With DFT (r2SCAN), we obtain for Zn<sub>5</sub>Ga<sub>4</sub> in I4/mmm an absorption of a small sphere in water (400 to 700 nm) of 4.1 μm²/μm³ and an absorption of a small sphere in water (700 to 1350 nm) of 1.2 μm²/μm³. Calculations on BaPdCuSi<sub>2</sub> in I-4m2 with DFT (r2SCAN) yield an absorption of a small sphere in water (400 to 700 nm) of 24 μm²/μm³ and an absorption of a small sphere in water (700 to 1350 nm) of 7.8 μm²/μm³. Calculations on ScPt<sub>5</sub>Al in P4/mmm with DFT (r2SCAN) yield an absorption of a small sphere in water (400 to 700 nm) of 9.0 μm²/μm³ and an absorption of a small sphere in water (700 to 1350 nm) of 4.6 μm²/μm³. Calculations on Rh<sub>2</sub>SiBi in Pmc2<sub>1</sub> with DFT (r2SCAN) yield an absorption of a small sphere in water (400 to 700 nm) of 12 μm²/μm³ and an absorption of a small sphere in water (700 to 1350 nm) of 4.0 μm²/μm³. Calculations on SrPtGeSi in Cmcm with DFT (r2SCAN) yield an absorption of a small sphere in water (400 to 700 nm) of 21 μm²/μm³ and an absorption of a small sphere in water (700 to 1350 nm) of 8.8 μm²/μm³. With DFT (r2SCAN), we obtain for Ge2NdPd2 in I4/mmm, #139 an absorption of a small sphere in water (400 to 700 nm) of 24 μm²/μm³ and an absorption of a small sphere in water (700 to 1350 nm) of 6.8 μm²/μm³. With r2SCAN+rVV10, we obtain for Y6Te5S in C2/m an absorption of a small sphere in water (400 to 700 nm) of 21 μm²/μm³ and an absorption of a small sphere in water (700 to 1350 nm) of 7.6 μm²/μm³. Calculations on SrZnGa<sub>2</sub>Si in Imm2 with DFT (r2SCAN) yield an absorption of a small sphere in water (400 to 700 nm) of 9.9 μm²/μm³ and an absorption of a small sphere in water (700 to 1350 nm) of 5.4 μm²/μm³.